Ti3Ru4Ni2Al3 (P3m1) by DFT-HSE06 (remark: doubtful: it includes the strain energy of another functional's geometry) → formation energy per atom -0.92 eV/atom
Ge₂Si (I4/mmm, tetragonal) by RPA@PBEsol (remark: doubtful: it includes the strain energy of another functional's geometry) → formation energy per atom 0.55 eV/atom
NdPt2Si2 (I4/mmm) by MACE-MPA-0 (machine-learned potential) → formation energy per atom -1.04 eV/atom
Pd₅Al₃ intermetallic (Cmmm, orthorhombic) by SCAN+rVV10 (remark: doubtful: it includes the strain energy of another functional's geometry) → formation energy per atom -0.95 eV/atom
NbMoS2Se2 (R3m) by SG4 (remark: doubtful: it includes the strain energy of another functional's geometry) → formation energy per atom -0.90 eV/atom
BiCaNSr₂ (P4/mmm, tetragonal) by DFT-r2SCAN → formation energy per atom -1.12 eV/atom
Ti₄Co₂AgIn₄ intermetallic (P2/m, monoclinic) by SevenNet-l3i5 (machine-learned potential) → formation energy per atom -0.31 eV/atom
MnZn3Te2Se2 (Cmm2) by DFT-PBEsol (remark: not the ground state) → formation energy per atom -0.37 eV/atom
Ti5Cu3 (P4/mmm) by DFT-HSE06 → formation energy per atom -0.06 eV/atom
ZrSnSe4 (Imm2) by rev-vdW-DF2 → formation energy per atom -0.85 eV/atom
Zn₂InSb₂ (zinc indium antimonide) (P-3m1, trigonal) by rMS-RPBEl (remark: doubtful: it includes the strain energy of another functional's geometry) → formation energy per atom 0.01 eV/atom
MoSSe₃Sn (Pm, monoclinic) by BEEF-vdW → formation energy per atom -0.34 eV/atom
BaScP2O8 (P-3m1) by DFT-PBEsol → formation energy per atom -2.73 eV/atom
C₄₄H₃₄N₂O₆ (P-1, triclinic) by rVV10 → formation energy per atom -0.23 eV/atom
VNbO₄ (vanadium niobium oxide) (C2/c, monoclinic) by DFT-PBEsol → formation energy per atom -2.55 eV/atom
ReTe₂ (rhenium telluride) (P6₃/mmc, hexagonal) by DFT (LDA) (remark: doubtful: it includes the strain energy of another functional's geometry) → formation energy per atom 0.20 eV/atom